DFT results

Formula	Symmetry	Method	Average atomic basin volume of calcium from Bader analysis [Å3]	Average atomic basin volume of lanthanum from Bader analysis [Å3]	Average atomic basin volume of palladium from Bader analysis [Å3]	Average atomic basin volume of phosphorus from Bader analysis [Å3]
Pd₂LaCaP₂	P3̄m1, #164	DFT (r2SCAN)	13.4	20.7	21.5	22.8